At the r2SCAN level, TiNiZn5 (P4/mmm) shows a N(E) within ~0.2 eV of EF of 0.431 states/eV per atom. According to HSE06, rhombohedral InSc₂Te (R-3m) has a Debye temperature from elastic constants of 263.0 K. At the PBEsol level, trigonal Cd₅MgS₃Te₃ (P3m1) (in the unit cell of MgHg₅S₃Te₃) shows a Hill shear modulus of 14.28 GPa, an aggregate Young's modulus Y (VRH) of 38.64 GPa, an elastic stiffness c11 of 63.03 GPa, an elastic stiffness c12 of 35.69 GPa, an elastic stiffness c13 of 30.53 GPa and an elastic stiffness c33 of 75.52 GPa. At the PBEsol level, cubic CdSr₂SeO₆ (Fm-3m) shows an E_form of -1.8 eV atom⁻¹. According to G0W0+BSE, monoclinic Hf₂Al₂O₇ (C2/m) has an EB of the lowest-lying direct exciton of 0.546 eV and a real part of the complex refractive index at 589 nm with excitonic effects of 1.959. At the r2SCAN level, tetragonal Zn₂CdMg₂Se₅ (I-4m2) shows a V/N of 25 Å³ per atom. According to r2SCAN, V9W4 (R-3m) has a N(E) within ~0.4 eV of EF of 0.700 states/eV per atom, a spin polarization P close to the Fermi level of 6.44 % and a largest local spin magnetic moment μ_spin of 0.541 μ_B. According to r2SCAN, CdZnTe2 (Pna21) (-1.2% uniaxial strain along [001]) has a maximum distance from Cd to its first-shell neighbors of 2.839 Å and a mean lateral strain ε_lat of 0.312 %. At the LMBJ level, monoclinic ScYLi₂Te₄ (P2/m) shows a hole effective mass mh* harmonically averaged over directions of 0.361 m_0. At the PBEsol level, wurtzite CdSe (P6₃mc) (under +6.75% shear between [0001] and [11-20]) shows an E_strain of 5.130 meV atom⁻¹ and a shear stress τ of 0.868 GPa. At the HSE06 level, rhombohedral ZnCuPdSr (R3m) shows a N(E) within ~0.2 eV of EF of 0.349 states/eV per atom and a Fermi-surface average of vF of 7.854 10⁵ m/s. At the MACE-MPA-0 (machine-learned potential) level, RhCo2Ru2Al5 (P4/mmm) shows a B0 of 191 GPa.